Computed values

rVV10 run on NbTe5 (Cmcm), substitutional Sb impurity at the Nb site (Sb_Nb), 1 in 6 finished: density of states within about 0.4 eV of the Fermi energy = 0.492 states/eV per atom